DFT results

SevenNet-0 (machine-learned potential) gives PbZrP$_2$O$_8$ [P$\bar{3}$m1] a bulk modulus B$_0$ of 72 GPa.
r2SCAN meta-GGA gives RbLiPdF$_6$ [P312] a mean atomic volume of 16 A^3/atom.
HSE06 hybrid DFT gives In2Al3As3P2 [R3m] (+1% biaxial strain in the (0001) plane, other dimensions held) a calculated direct band gap of 2.062 eV.
MACE-MPA-0 (machine-learned potential) predicts that BaSiS$_3$ [C2/m] has a formation energy from the elements of -1.3 eV atom⁻¹.
OFR2 predicts that BeZnS$_2$ [Pmn2$_1$] (remark: doubtful) has a m$_h$* (harmonic average over directions) of 0.741 m_0.
MACE-MPA-0 (machine-learned potential) predicts that AgBGeO$_4$ [I$\bar{4}$] (remark: without LO-TO splitting) has a top zone-centre optical mode of 902 cm⁻¹.
rev-vdW-DF2 gives B$_2$AsN [P$\bar{4}$m2] ((001) in-plane biaxial strain of +1.5%, no out-of-plane cell relaxation) (remark: doubtful: the gap is so narrow that the bands may be crossed or inverted) a calculated direct band gap of 0.065 eV.
HSE06 hybrid DFT predicts that Zn$_8$SeTe$_7$ [P3m1] (remark: without LO-TO splitting) has a top zone-centre optical mode of 223 cm⁻¹.
DFT (PBEsol) gives Ta$_3$Ni [P4/mmm] an elastic Debye temperature θ$_D$ of 253.8 K.
DFT (PBEsol) gives SrSn$_2$Ge$_2$ [P$\bar{3}$m1] a c-axis resistivity scaling figure of merit (ρ$_{0λ}$) of 87.25 10⁻¹⁶ Ω m².
r2SCAN meta-GGA predicts that ZrC$_2$ [P6/mmm] has a mean atomic volume of 10 A^3/atom.
HSE06 hybrid DFT predicts that Al$_3$AsSb$_2$ [P$\bar{3}$m1] (remark: doubtful: it includes the strain energy of another functional's geometry) has a formation energy from the elements of -0.1 eV atom⁻¹.